Computed values

r²SCAN+rVV10 run on Sb2S (P-3m1, trigonal) finished: volume-specific absorption cross-section σ_abs/V of a small sphere in H₂O (400–700 nm) = 7.7 μm²/μm³, volume-specific absorption cross-section σ_abs/V of a small sphere in H₂O (700–1350 nm) = 2.9 μm²/μm³
r²SCAN run on Ni2CuZn (Cm, monoclinic) finished: volume-specific absorption cross-section σ_abs/V of a small sphere in H₂O (400–700 nm) = 19 μm²/μm³, volume-specific absorption cross-section σ_abs/V of a small sphere in H₂O (700–1350 nm) = 5.0 μm²/μm³
r²SCAN run on Sr3Mg4Ge4 (Immm) finished: volume-specific absorption cross-section σ_abs/V of a small sphere in H₂O (400–700 nm) = 7.3 μm²/μm³, volume-specific absorption cross-section σ_abs/V of a small sphere in H₂O (700–1350 nm) = 1.2 μm²/μm³
r²SCAN run on Ta3Fe2Ru (P4/mmm) finished: volume-specific absorption cross-section σ_abs/V of a small sphere in H₂O (400–700 nm) = 10 μm²/μm³, volume-specific absorption cross-section σ_abs/V of a small sphere in H₂O (700–1350 nm) = 4.3 μm²/μm³
r²SCAN run on LaTaAsO (P4/nmm, tetragonal) finished: volume-specific absorption cross-section σ_abs/V of a small sphere in H₂O (400–700 nm) = 7.9 μm²/μm³, volume-specific absorption cross-section σ_abs/V of a small sphere in H₂O (700–1350 nm) = 6.3 μm²/μm³
r²SCAN run on Mg3Ag4Ga (I4/mmm, tetragonal) finished: volume-specific absorption cross-section σ_abs/V of a small sphere in H₂O (400–700 nm) = 11 μm²/μm³, volume-specific absorption cross-section σ_abs/V of a small sphere in H₂O (700–1350 nm) = 4.3 μm²/μm³
r²SCAN run on ScNi4Sn6 (I-42m) finished: volume-specific absorption cross-section σ_abs/V of a small sphere in H₂O (400–700 nm) = 13 μm²/μm³, volume-specific absorption cross-section σ_abs/V of a small sphere in H₂O (700–1350 nm) = 6.1 μm²/μm³
r²SCAN+rVV10 run on Tl2RhBr6 (Fm-3m) finished: volume-specific absorption cross-section σ_abs/V of a small sphere in H₂O (400–700 nm) = 7.6 μm²/μm³, volume-specific absorption cross-section σ_abs/V of a small sphere in H₂O (700–1350 nm) = 1.1 μm²/μm³
r²SCAN run on CuAuGa2 (Imm2, orthorhombic) finished: volume-specific absorption cross-section σ_abs/V of a small sphere in H₂O (400–700 nm) = 9.0 μm²/μm³, volume-specific absorption cross-section σ_abs/V of a small sphere in H₂O (700–1350 nm) = 3.1 μm²/μm³
r²SCAN run on SrCaInSn (F-43m) finished: volume-specific absorption cross-section σ_abs/V of a small sphere in H₂O (400–700 nm) = 29 μm²/μm³, volume-specific absorption cross-section σ_abs/V of a small sphere in H₂O (700–1350 nm) = 5.9 μm²/μm³
r²SCAN run on YPt7Sb2P2 (I4/mmm, tetragonal) finished: volume-specific absorption cross-section σ_abs/V of a small sphere in H₂O (400–700 nm) = 12 μm²/μm³, volume-specific absorption cross-section σ_abs/V of a small sphere in H₂O (700–1350 nm) = 4.3 μm²/μm³
r²SCAN run on Sr6In2N (Fm-3m, cubic) finished: volume-specific absorption cross-section σ_abs/V of a small sphere in H₂O (400–700 nm) = 24 μm²/μm³, volume-specific absorption cross-section σ_abs/V of a small sphere in H₂O (700–1350 nm) = 6.0 μm²/μm³
r²SCAN run on ScZnAl2 (Cmcm) finished: volume-specific absorption cross-section σ_abs/V of a small sphere in H₂O (400–700 nm) = 13 μm²/μm³, volume-specific absorption cross-section σ_abs/V of a small sphere in H₂O (700–1350 nm) = 4.6 μm²/μm³
r²SCAN run on Ca4PtZn3 (Pmm2, orthorhombic) finished: volume-specific absorption cross-section σ_abs/V of a small sphere in H₂O (400–700 nm) = 37 μm²/μm³, volume-specific absorption cross-section σ_abs/V of a small sphere in H₂O (700–1350 nm) = 5.7 μm²/μm³
r²SCAN run on TiVAl6 (P4/mmm, tetragonal) finished: volume-specific absorption cross-section σ_abs/V of a small sphere in H₂O (400–700 nm) = 8.1 μm²/μm³, volume-specific absorption cross-section σ_abs/V of a small sphere in H₂O (700–1350 nm) = 3.3 μm²/μm³
r²SCAN run on Ca2Cu3AgSb4 (P-4m2, tetragonal) finished: volume-specific absorption cross-section σ_abs/V of a small sphere in H₂O (400–700 nm) = 12 μm²/μm³, volume-specific absorption cross-section σ_abs/V of a small sphere in H₂O (700–1350 nm) = 8.9 μm²/μm³